The reaction O-Ru(EtCp)* + H2O + H2O → O-Ru(OH)* + EtCpH + H2O (co-reactant's ligand exchange; following O-H* + Ru(EtCp)(dmpd) → O-Ru(EtCp)* + Hdmpd; the grafted Ru is bonded to one O and one OH of the surface; dmpd = 2,4-dimethylpentadienyl) on SiO2(101) surface (α-cristobalite) bearing 4.9 OH/nm² as single silanols (periodic surface cell, 1.63 nm²) was studied in ωB97M-V//r2SCAN+rVV10 (remark: not checked against measurements; other bonds change too), where its reaction energy (from the separated reactants to the separated products) equals 2.48 eV.
Within rev-vdW-DF2, the reaction HCOOH* + O* → HCOO* + OH* on Ru(10-15) (remark: not checked against measurements) is found to have a reaction energy (each species adsorbed separately) of -0.86 eV.
CH3NH(ads) → CH2NH(ads) + H(ads) on ε-TaN(10-11) (N termination) was studied in r2SCAN+rVV10//rev-vdW-DF2 (remark: not checked against measurements), where its reaction energy (each species adsorbed separately) equals -0.98 eV.
the elementary step CH2NH2* → CH2NH* + H* on the Si-terminated (011) surface of PtSi (axes b < a < c) was studied in RPBE//rev-vdW-DF2 (remark: not checked against measurements), where its reaction energy (each species adsorbed separately) equals -0.46 eV.
Within optB88-vdW//rev-vdW-DF2, the reaction CH3CH2OH* → CH2CH2OH* + H* on Ir(111) (remark: not checked against measurements) is found to have a reaction energy (each species adsorbed separately) of -0.16 eV.
the reaction C5H6* → C5H5* + H* on the W(110) surface was studied in r2SCAN+rVV10//rev-vdW-DF2 (remark: not checked against measurements), where its reaction energy (each species adsorbed separately) equals -0.75 eV.
the reaction CH2CHC* → CHCHC* + H* on Al-terminated RuAl(100) was studied in RPBE//rev-vdW-DF2 (remark: not checked against measurements), where its reaction energy (each species adsorbed separately) equals 0.39 eV.
Within PBE0-D3(BJ) on r2SCAN+rVV10 geometries, the reaction B-C + H2O → B-OH + H-C of one molecule with one B-C bond in amorphous SiBCN with 8% H (modelled as Si28B24N54C8H10) (at one 1.42 Å bond picked for a low transition state, with the attacked B bonded to 1 N and 1 C, and the leaving C to 1 B and 2 Si at angles of 117° and 125° to the bond) (remark: the same calculation in r2SCAN+rVV10 missed its lab check on reaction energies; the glass is a bond-switching model; this glass's gap and easiest reactions may be those of defects; the molecule splits at another bond first; the attacked bond doesn't fully break) is found to have a reaction energy (from the free gas and the empty glass, negative if favourable) of -2.24 eV.
the surface dissociation step SiClF3* + * → SiF3* + Cl* on Ni/Si-terminated NiSi(111) was studied in r2SCAN+rVV10//rev-vdW-DF2 (remark: not checked against measurements), where its reaction energy (each species adsorbed separately) equals -1.44 eV.
Within optB88-vdW//rev-vdW-DF2, the reaction Al(acac)(CH3)* → Al(CH3)* + acac* on Rh(111) (acac: acetylacetonate) (remark: this method puts whole depositions too far uphill) is found to have a reaction energy (each species adsorbed separately) of 1.08 eV.
Within RPBE//rev-vdW-DF2, the reaction CH2N* → CH2* + N* on Si/Ti-terminated C54-TiSi2(131) (axes a < b < c) (remark: not checked against measurements) is found to have a reaction energy (each species adsorbed separately) of -0.50 eV.
Within rev-vdW-DF2 on r2SCAN+rVV10 geometries, the reaction As-Se + H2O → As-OH + H-Se of one molecule with one As-Se bond in amorphous As2Se3 (at one 2.4 Å bond picked as typical, with the attacked As bonded to 3 Se, and the leaving Se to 1 Se and 1 As at an angle of 97° to the bond) (remark: the same calculation in r2SCAN+rVV10 missed its lab check on reaction energies; a learned potential made the glass) is found to have a reaction energy (from the free gas and the empty glass, negative if favourable) of 0.69 eV.
Within optB88-vdW//rev-vdW-DF2, CHCHO(a) → HCO(a) + CH(a) on the molybdenum (111) surface (remark: not checked against measurements) is found to have a reaction energy (each species adsorbed separately) of 0.50 eV.
the loss of one H atom from adsorbed NH3 to the Pt(111) surface, leaving NH2* and H* was studied in RPBE//rev-vdW-DF2 (remark: not checked against measurements), where its reaction energy (each species adsorbed separately) equals 0.75 eV.
the surface reaction Al(CH3)3* + TiCl4* → Al(CH3)3Cl* + TiCl3* on the Al-terminated γ-TiAl(110) surface was studied in rev-vdW-DF2 (remark: this method puts whole depositions too far uphill), where its reaction energy (each species adsorbed separately) equals 0.69 eV.
Within rev-vdW-DF2, the reaction MoCp2* + H* → Mo(Cp)* + CpH* on Si-terminated tetragonal MoSi2(112) (remark: this method puts whole depositions too far uphill) is found to have a reaction energy (each species adsorbed separately) of -2.16 eV.
the reaction Al(EtCp)I* → AlI* + (EtCp)* on Al/Ir-terminated IrAl(110) was studied in r2SCAN+rVV10//rev-vdW-DF2 (remark: this method puts whole depositions too far uphill), where its reaction energy (each species adsorbed separately) equals 0.22 eV.
Within optB88-vdW//r2SCAN+rVV10, the reaction N-H* + Si3H8 → N-SiH2(SiH3)* + SiH4 on amorphous Si2N2O with surface coverages of 1.7 nm⁻² for NH2, 3.4 nm⁻² for OH and 3.4 nm⁻² for NH (simulation cell cross-section 1.18 nm²) (remark: not checked against measurements; its edge-sharing tetrahedra may be unusually reactive; one patch of a glass that a learned potential made; the slab has a lower form) is found to have a reaction energy (from the separated reactants to the adsorbed products) of -0.91 eV, a reaction energy (from the separated reactants to the separated products) of -0.56 eV and a desorption energy of the gaseous product of 0.35 eV.
The ligand transfer O* + NbF5 → O-NbF4* + F*, which hands F to a top Mg atom (originally bonded to 5 O) on bare MgO(100) (1.41 nm² cell) was studied in RPBE//r2SCAN+rVV10 (remark: not checked against measurements; other bonds change too), where its reaction energy (from the separated reactants to the product, at the best site found) equals -2.35 eV.
SiH3N(C(CH3)(NCH3))(CH3)* → Me-amd* + SiH3* on Ni-terminated δ-Ni2Si(100) (b < a < c) (Me-amd: N,N'-dimethylacetamidinate) was studied in rev-vdW-DF2 (remark: not checked against measurements), where its reaction energy (each species adsorbed separately) equals -0.40 eV.
Within rev-vdW-DF2//r2SCAN+rVV10, the reaction AsHC(CH3)3* → AsH* + H* + CH2C(CH3)2(g) (β-hydride elimination; the group's β H atom goes to a surface Ge atom that is three or more bonds from its site) at the two atoms of one dimer (Ge-AsHC(CH3)3 and Ge-H) on otherwise clean 1 ML Ge/Si(001)-(2×1) (periodic surface cell, 2.36 nm²) (remark: not checked against measurements) is found to have a reaction energy (to the separated products) of 0.91 eV.
Within RPBE//rev-vdW-DF2, the reaction Cu(CH3N(CH3)CH2C(CH3)O)(dmap)* → Cu(dmap)* + CH3N(CH3)CH2C(CH3)O* on Cu(111) (dmap: 1-dimethylamino-2-propoxide) (remark: this method puts whole depositions too far uphill) is found to have a reaction energy (each species adsorbed separately) of 0.32 eV.
Within optB88-vdW//rev-vdW-DF2, CH2CN* dissociation to CH2* + CN* on NiSi2(111)-Si (remark: not checked against measurements) is found to have a reaction energy (each species adsorbed separately) of 0.61 eV.
Within rev-vdW-DF2//r2SCAN+rVV10, the etch step CCl4(g) → CCl (on 3 Si) + 3 Cl (each on 1 Si), with the surface's Si-Si parted (CCl4 breaking its C-Cl bond) on clean Si(100)-p(2×2) with buckled dimers (1.18 nm^2 surface supercell) (remark: not checked against measurements) is found to have a reaction energy (from the separated reactants to the product) of -5.68 eV.
The reaction Zn-O + H2O → Zn-OH + H-O of one molecule with one Zn-O bond in amorphous-phase InGaZnO4 (one reaction site selected for a low transition state, bond length 2.05 Å, 4 O on the attacked Zn, 2 Ga and 2 Zn on the leaving O, angles to that bond at O of 99°, 113° and 126°) was studied in r2SCAN on r2SCAN+rVV10 geometries (remark: the same calculation in r2SCAN+rVV10 missed its lab check on reaction energies; a learned potential made the glass; other bonds change too; the search is unsure in glasses with a metal), where its reaction energy (from the free gas and the empty glass, negative if favourable) equals -0.17 eV.
N2* → 2 N* on the Si-terminated (10-12) surface of TaSi2 was studied in RPBE//rev-vdW-DF2 (remark: not checked against measurements; the surface itself rearranges), where its reaction energy (each species adsorbed separately) equals -1.78 eV.
Within HSE06-D3(BJ)//r2SCAN+rVV10, the reaction O-H* + HfI4 → O-HfI3* + HI at a full inhibitor layer of bis(dimethylamino)dimethylsilane (bound by SiMe2(NMe2)2 + H* → SiC4H12N* + C2H7N; 1.7 per nm²) on amorphous HfO2 with 6.7 OH/nm² (simulation cell cross-section 1.19 nm²) (remark: not checked against measurements; includes a rearrangement of the surface; one patch of a glass that a learned potential made; other bonds change too) is found to have a reaction energy (from the separated reactants to the separated products) of -2.78 eV.
Within optB88-vdW//rev-vdW-DF2, the surface dissociation step CH2N* + * → CH2* + N* on Al/Co-terminated CoAl(110) (remark: not checked against measurements) is found to have a reaction energy (each species adsorbed separately) of 0.41 eV.
the conversion of adsorbed Mo(NH2)Cl5 to adsorbed Mo(HCl)(NH)Cl4 on Mo/N-terminated β-Mo2N(001) was studied in optB88-vdW//rev-vdW-DF2 (remark: this method puts whole depositions too far uphill), where its reaction energy (each species adsorbed separately) equals 0.59 eV.
The reaction SiH2Cl* → SiH2* + Cl* (decomposition of an adsorbed fragment; the group's Cl moves to a surface Ge atom that is three or more bonds from its site, and its Si atom bonds to a surface Ge atom that is two bonds from its site) at the two atoms of one dimer (Ge-SiH2Cl and Sn-Cl) on clean Ge(001)-(2×1) apart from the reaction site (periodic surface cell, 2.56 nm²) was studied in HSE06-D3(BJ)//r2SCAN+rVV10 (remark: not checked against measurements), where its reaction energy (to the product, at the best site found) equals 0.06 eV.
The etch step ClF3(g) → ClF (near the surface, with no covalent bond to it) + 2 F (each on 1 Ir) (ClF3 breaking its Cl-F bond) on clean IrO2(110) surface (1.20 nm^2 surface supercell) was studied in rev-vdW-DF2//r2SCAN+rVV10 (remark: not checked against measurements; a structure isn't fully relaxed; its electronic state is in doubt), where its reaction energy (from the separated reactants to the product) equals -4.76 eV.
Within r2SCAN+rVV10//rev-vdW-DF2, the reaction W(CH3NCH2)(N(CH3)2)* → W(N(CH3)2)* + CH3NCH2* on Si-terminated tetragonal WSi2(112) (remark: this method puts whole depositions too far uphill; the surface itself rearranges) is found to have a reaction energy (each species adsorbed separately) of 0.58 eV.